First-principles data

With PBEsol on HSE06 geometries, we obtain for Rh_{Hf} in monoclinic hafnium(IV) oxide (charge +2, spin 3/2, about C1 symmetry, nucleus: Hf with 7 O at 2.02 to 2.27 Å, 3.88 Å from the atom with the most spin) (remark: hardly checked against measurements for such a metal; a lower, rearranged state exists; the isotropic part lacks core polarization) a Hf-177 isotropic HFCC of -3.04 MHz and a dipolar ¹⁷⁷Hf hyperfine coupling constant T (A∥ = a_iso + 2T) of -0.14 MHz.